First-principles data

## NbTaAgLiTe6 in Cm, No. 8
PET-OMat-S (machine-learned potential) results
bulk elastic modulus: 42 GPa

## Mg2CdZnO4 in R3m
GGA-PBE results
bulk elastic modulus: 146 GPa

## Nb2WCN2 in Amm2
SevenNet-l3i5 (machine-learned potential) results
bulk elastic modulus: 305 GPa

## ZnSiN2 in R3m, No. 160
PET-OMat-S+D3(BJ) (machine-learned potential) results
bulk elastic modulus: 174 GPa

## Zn5Mg3Se6Te2 in P1, No. 1
PET-OMat-S+D3(BJ) (machine-learned potential) results
bulk elastic modulus: 52 GPa

## Al4MoTi in P2/m, No. 10
PET-OMat-S (machine-learned potential) results
bulk elastic modulus: 119 GPa

## ilmenite NiTiO3 in R-3
GGA-PBE results
bulk elastic modulus: 180 GPa

## Ge5C3 in P-43m, No. 215
r²SCAN results
bulk elastic modulus: 139 GPa

## VGaBa2O6 in Fm-3m, No. 225
PET-MAD-S 1.6 (machine-learned potential) results
bulk elastic modulus: 170 GPa

## SnGeO4 in P21/c
MACE-MPA-0 (machine-learned potential) results
bulk elastic modulus: 220 GPa

## NbTaAsP in P3m1, No. 156
GGA-PBE results
bulk elastic modulus: 179 GPa

## Pd6SiGe2 in P3, No. 143
MACE-MPA-0 (machine-learned potential) results
bulk elastic modulus: 147 GPa